PBEsol ΔSCF on r2SCAN+rVV10 geometries predicts that a surface Ir atom (bonded to O and 9 Ir, and to N of the adsorbate; 1.1 Å below the adsorbate-free surface's top heavy atom) beside intact adsorbed aniline on Ir(111)-(2×2)-O (θ = 1/4, fcc sites) (areal coverage of 0.98 per square nanometer) (remark: its lab check passed, but had no case like this; a bond of the surface opens) has a core-level Ir 4f7/2 binding energy (from the Fermi level, calibrated to one measured line) of 60.92 eV and a core-level Ir 4f7/2 binding-energy shift (relative to the substrate's own line) of 0.11 eV.